Within DFT-PBEsol, Pd₃CuZn₂ [P4/mmm, #123] (remark: doubtful: the cell is unstable against strain in DFT) is found to have an elastic stiffness c11 of 164.2 GPa, an elastic stiffness c12 of 198.8 GPa, an elastic stiffness c13 of 154.0 GPa, an elastic stiffness c33 of 222.9 GPa and an elastic stiffness c44 of 92.84 GPa.
Within MACE-MPA-0 (machine-learned potential), Zn2Si [P-3m1] (remark: doubtful: it relaxed to a cell whose proportions differ from the given one's by over 8%) is found to have an elastic stiffness c11 of 124.2 GPa, an elastic stiffness c12 of 76.59 GPa, an elastic stiffness c13 of 53.92 GPa, an elastic stiffness c33 of 96.77 GPa and an elastic stiffness c44 of 2.11 GPa.
Within DFT-r2SCAN, MgSn₂WO₆ [R3, #146] (remark: doubtful) is found to have an elastic stiffness c11 of 152.7 GPa, an elastic stiffness c12 of 94.88 GPa, an elastic stiffness c13 of 33.35 GPa, an elastic stiffness c33 of 142.0 GPa and an elastic stiffness c44 of 16.80 GPa.
MoRuAu [I4mm] was studied in HSE12s (remark: doubtful: the cell is unstable against strain in DFT), where its elastic stiffness c11 equals 236.0 GPa, its elastic stiffness c12 equals 336.8 GPa, its elastic stiffness c13 equals 195.5 GPa, its elastic stiffness c33 equals 251.7 GPa and its elastic stiffness c44 equals 121.4 GPa.
Within DFT-PBEsol, IrCo₂GeSi₂ [P4mm, #99] (remark: doubtful: the cell is unstable against strain in DFT) is found to have an elastic stiffness c11 of 308.0 GPa, an elastic stiffness c12 of 189.5 GPa, an elastic stiffness c13 of 157.8 GPa, an elastic stiffness c33 of 277.6 GPa and an elastic stiffness c44 of -68.89 GPa.
CdSnZn₂Te₄ [I-4, #82] was studied in DFT-PBEsol (remark: doubtful: the cell is unstable against strain in DFT), where its elastic stiffness c11 equals 51.63 GPa, its elastic stiffness c12 equals 37.28 GPa, its elastic stiffness c13 equals 35.20 GPa, its elastic stiffness c33 equals 44.18 GPa and its elastic stiffness c44 equals -8.92 GPa.
Within MACE-MPA-0 (machine-learned potential), YZrPtPd [F-43m, #216] is found to have an elastic stiffness c11 of 157.7 GPa, an elastic stiffness c12 of 107.4 GPa and an elastic stiffness c44 of -47.10 GPa.
LaInN [P4/nmm, #129] was studied in DFT-HSE06, where its elastic stiffness c11 equals 44.98 GPa, its elastic stiffness c12 equals 51.19 GPa, its elastic stiffness c13 equals 12.40 GPa, its elastic stiffness c33 equals 16.54 GPa and its elastic stiffness c44 equals 3.18 GPa.
Cu₂Ag [P4/nmm, #129] was studied in PET-OMat-S (machine-learned potential) (remark: doubtful: the cell is unstable against strain in DFT), where its elastic stiffness c11 equals 106.3 GPa, its elastic stiffness c12 equals 115.3 GPa, its elastic stiffness c13 equals 88.61 GPa, its elastic stiffness c33 equals 158.3 GPa and its elastic stiffness c44 equals -29.16 GPa.
Ba₃NP [P6₃/mmc, #194] was studied in DFT-PBEsol (remark: doubtful: the cell is unstable against strain in DFT), where its elastic stiffness c11 equals 76.91 GPa, its elastic stiffness c12 equals 18.82 GPa, its elastic stiffness c13 equals 11.57 GPa, its elastic stiffness c33 equals 83.11 GPa and its elastic stiffness c44 equals -19.49 GPa.
Within DFT-PBEsol, KBTiO4 [I-4] (remark: doubtful: the cell is unstable against strain in DFT) is found to have an elastic stiffness c11 of 116.6 GPa, an elastic stiffness c12 of 16.90 GPa, an elastic stiffness c13 of 35.79 GPa and an elastic stiffness c33 of 112.0 GPa.
Within SevenNet-0 (machine-learned potential), Pd₃Al [P6₃/mmc, #194] is found to have an elastic stiffness c11 of 190.5 GPa, an elastic stiffness c12 of 143.0 GPa, an elastic stiffness c13 of 133.9 GPa, an elastic stiffness c33 of 206.1 GPa and an elastic stiffness c44 of -8.01 GPa.
Within SevenNet-l3i5+D3(BJ) (machine-learned potential), lanthanum orthoantimonate (LaSbO₄) [I4₁/a, #88] is found to have an elastic stiffness c11 of 192.9 GPa, an elastic stiffness c12 of 121.6 GPa, an elastic stiffness c13 of 75.23 GPa, an elastic stiffness c33 of 166.2 GPa and an elastic stiffness c44 of 28.34 GPa.
MgRhZnGa [F-43m, #216] was studied in PET-OMAD-S (machine-learned potential), where its elastic stiffness c11 equals 108.8 GPa, its elastic stiffness c12 equals 117.5 GPa and its elastic stiffness c44 equals 67.58 GPa.
Within SevenNet-l3i5 (machine-learned potential), CuY₂S₃ [P-3m1, #164] (remark: doubtful: the cell is unstable against strain in DFT) is found to have an elastic stiffness c11 of 60.79 GPa, an elastic stiffness c12 of 100.2 GPa, an elastic stiffness c13 of 61.85 GPa, an elastic stiffness c33 of 113.9 GPa and an elastic stiffness c44 of -56.98 GPa.
Ag₂B [P-3m1, #164] was studied in PET-OMat-S (machine-learned potential), where its elastic stiffness c11 equals 146.9 GPa, its elastic stiffness c12 equals 150.2 GPa, its elastic stiffness c13 equals 68.69 GPa, its elastic stiffness c33 equals 157.8 GPa and its elastic stiffness c44 equals 20.17 GPa.
EuSc₂O₄I [P4/mmm, #123] was studied in MACE-MPA-0 (machine-learned potential), where its elastic stiffness c11 equals 171.2 GPa, its elastic stiffness c12 equals 67.89 GPa, its elastic stiffness c13 equals 14.94 GPa, its elastic stiffness c33 equals 83.62 GPa and its elastic stiffness c44 equals -10.89 GPa.
Within SG4, Ag₂SnF₆ [P-31m, #162] (remark: doubtful: the cell is unstable against strain in DFT) is found to have an elastic stiffness c11 of 56.40 GPa, an elastic stiffness c12 of 47.30 GPa, an elastic stiffness c13 of 56.99 GPa, an elastic stiffness c33 of 79.72 GPa and an elastic stiffness c44 of 3.80 GPa.
Within PET-OMat-S (machine-learned potential), AuPN₂ [I-42d, #122] (remark: doubtful: the cell is unstable against strain in DFT) is found to have an elastic stiffness c11 of 277.0 GPa, an elastic stiffness c12 of 134.8 GPa, an elastic stiffness c13 of 155.5 GPa, an elastic stiffness c33 of 271.8 GPa and an elastic stiffness c44 of 86.87 GPa.
Within PET-MAD-S 1.6+D3(BJ) (machine-learned potential), K2PbZnF6 [Fm-3m] (remark: doubtful: the cell is unstable against strain in DFT) is found to have an elastic stiffness c11 of 119.8 GPa, an elastic stiffness c12 of 29.98 GPa and an elastic stiffness c44 of -4.43 GPa.
Li₂AuCu₃ [P4/mmm, #123] was studied in optPBE-vdW (remark: doubtful: the cell is unstable against strain in DFT), where its elastic stiffness c11 equals 39.60 GPa, its elastic stiffness c12 equals 74.11 GPa, its elastic stiffness c13 equals 67.53 GPa, its elastic stiffness c33 equals 100.1 GPa and its elastic stiffness c44 equals 32.42 GPa.
Within MACE-MPA-0 (machine-learned potential), YSbO4 [I41/a] (remark: doubtful: the cell is unstable against strain in DFT) is found to have an elastic stiffness c11 of 246.6 GPa, an elastic stiffness c12 of 126.3 GPa, an elastic stiffness c13 of 76.21 GPa, an elastic stiffness c33 of 209.8 GPa and an elastic stiffness c44 of 28.02 GPa.
Within CHGNet 0.3.0 (machine-learned potential), Cs₃WO₃F₃ [R3, #146] is found to have an elastic stiffness c11 of 26.63 GPa, an elastic stiffness c12 of 27.92 GPa, an elastic stiffness c13 of 18.55 GPa, an elastic stiffness c33 of 24.56 GPa and an elastic stiffness c44 of 3.25 GPa.
Zn4LaCd [P4/mmm] was studied in PET-OMAD-S (machine-learned potential), where its elastic stiffness c11 equals 57.39 GPa, its elastic stiffness c12 equals 65.31 GPa, its elastic stiffness c13 equals 57.96 GPa, its elastic stiffness c33 equals 110.7 GPa and its elastic stiffness c44 equals 38.94 GPa.